First-principles data

| compound | space group | case | functional | defect formation enthalpy ΔHf [eV] |
|---|---|---|---|---|
| MgO8Cl2 | P2_1/c, no. 14 | Va(O)× (site 1 of 4), 44-atom host supercell, chemical potentials taken from the elemental phases | SevenNet-0 (machine-learned potential) | 0.35 |
| LaRuRhAs2 | I-4m2 | neutral Ru interstitial, 25-atom cell, from the pure elements | DFT (PBEsol) | 2.09 |
| YFe6Ga6 | Immm, no. 71 | Fe(Ga)× (site 2 of 3), 26-atom host supercell, chemical potentials taken from the elemental phases | PET-OMat-S (machine-learned potential) | 0.94 |
| Mg3Zr4 | P63/m | neutral Mg vacancy, 28-atom cell, Zr-rich | r2SCAN meta-GGA | 1.96 |
| RbPbAs | P6_3mc, no. 186 | Va(Rb)×, 24-atom host supercell, chemical potentials taken from the elemental phases | SevenNet-l3i5+D3(BJ) (machine-learned potential) | 1.33 |
| InGa5P6 | P2 | neutral In-on-Ga antisite (site 1 of 3), 24-atom cell, from the pure elements | SevenNet-l3i5 (machine-learned potential) | 0.51 |
| SrCa2LaRu | P4/mmm, no. 123 | Va(La)×, 30-atom host supercell, chemical potentials taken from the elemental phases | PET-OMAD-S (machine-learned potential) | 2.16 |
| Zr3In | I4/mmm | neutral Zr vacancy (site 2 of 2), 36-atom cell, Zr-rich | r2SCAN meta-GGA | 2.14 |